Calculated properties

| formula | symmetry | case | method | remark | result |
|---|---|---|---|---|---|
| orthorhombic Ca2CdSbBi | Cmc2_1, #36 | neutral Cd vacancy, 30-atom supercell, referenced to the pure elements | DFT-PBEsol | - | defect formation energy 1.28 eV |
| tetragonal WNb4Si3(101) | I4/mcm, #140 | t_film = 9.0 Å | HISS | - | calculated band gap 0.00 eV |
| reidite (ZrSiO4) | I41/a | Au substituting for Zr, 12.5% Au | DFT-r2SCAN | - | net spin moment of the cell 1 μB; largest spin moment on one atom 0.405 μB |
| orthorhombic AuCu3Eu2Ge4 | C222, #21 | - | DFT-r2SCAN | doubtful: it includes the strain energy of another functional's geometry | energy of mixing from EuCu2Ge2 and EuAu2Ge2 in the I4/mmm structure 0.487 meV/atom |
| trigonal TiMn2Li2Se6 | P-31m, #162 | - | DFT-r2SCAN | - | net moment 0.73 μB/atom |
| tetragonal CuRh3Sc4 | P4/mmm, #123 | - | SevenNet-l3i5 (machine-learned potential) | - | shear modulus (Hill average) 30.92 GPa; Young's modulus (Hill average) 85.47 GPa; elastic constant C11 158.5 GPa; elastic constant C12 105.0 GPa; elastic constant C13 102.7 GPa; elastic constant C33 151.3 GPa |
| MgZrAg | P4/nmm | - | MACE-MPA-0 (machine-learned potential) | - | energy of formation -0.15 eV/atom |
| triclinic Nb4VO12 | P1, #1 | - | DFT-HSE06 | - | lattice constant a 5.082 Å; lattice constant b 5.550 Å; lattice constant c 7.646 Å |
| tetragonal Rb2PoCl6(101) | I4/m, #87 | t_film = 6.0 Å | BEEF-vdW | doubtful: it includes the strain energy of another functional's geometry | surface energy 0.12 J/m2 |
| rhombohedral NbZr3Se8 | R-3m, #166 | 2D slab, 1-layer slab | TM | - | work function 5.15 eV |
| monoclinic Bi3La6SbTe2 | C2/m, #12 | - | DFT-HSE06 | - | density of states within about 0.4 eV of the Fermi level 0.311 states/eV per atom |
| rhombohedral AlCr3FeMgO8 | R3m, #160 | neutral H interstitial, 28 atoms per supercell | DFT-PBEsol | not the ground state | density of states within about 0.4 eV of the Fermi level 0.222 states/eV per atom; spin polarisation near the Fermi level -97.47 %; net spin moment of the cell 25 μB; largest spin moment on one atom 3.199 μB |
| CoCuP | P4/nmm | - | DFT-HSE06 | - | calculated band gap 0.00 eV |
| triclinic ordered Sn0.1Ge0.2Si0.7 | P1, #1 | neutral Si vacancy (site 6 of 7), 30 atoms per supercell | DFT-r2SCAN | doubtful: the moment doesn't fit the electron count, so bands are partly filled on this k-mesh | net spin moment of the cell 0.881 μB; largest spin moment on one atom 0.181 μB |
| RuI3 | P-31m | - | HSE06+D3(BJ) | - | largest spin moment on one atom 0.832 μB |
| Cu2SnCl6 | - | Au substituting for Cu in a sheet, 1 in 8 | HSE12s | - | electron affinity 4.46 eV |
| Rb4IrO4 | I4/m | (100) surface, 4.1 Å film | DFT-HSE06 | not the ground state | largest spin moment on one atom 1.402 μB |
| tetragonal Cu2LuO4 | I4_1/a, #88 | substitutional Cd on the Cu site, 1 out of 8 | DFT-r2SCAN | - | density of states within about 0.4 eV of the Fermi level 0.132 states/eV per atom; spin polarisation near the Fermi level 49.14 %; net spin moment of the cell 3 μB; largest spin moment on one atom 0.582 μB |
| Ba2SrCl6 | P-62m | - | DFT-HSE06 | - | lattice constant a 8.044 Å; lattice constant c 4.508 Å |
| hexagonal ordered ScSe0.5S0.5 | P6_3/mmc, #194 | substitutional Br on the Se site, 1 out of 8 | rev-vdW-DF2 | - | density of states within about 0.4 eV of the Fermi level 0.441 states/eV per atom |
| C15 TiCo2 | Fd-3m | - | DFT-r2SCAN | - | density of states within about 0.4 eV of the Fermi level 1.323 states/eV per atom |
| rhombohedral Ba2NF(10-10) | R-3m, #166 | t_film = 8.0 Å | r2SCAN+D3(BJ) | - | work function 1.76 eV |
| trigonal ordered Cd0.25Zn0.75S0.75Se0.25 | P3m1, #156 | neutral Zn vacancy (next to 1 S and 3 Se), 32-atom supercell, referenced to the pure elements | PET-MAD-S 1.6+D3(BJ) (machine-learned potential) | - | defect formation energy 3.86 eV |
| cubic SnRhZrLi(110) | F-43m, #216 | t_film = 4.5 Å | DFT-HSE06 | - | calculated smallest direct gap 0.696 eV |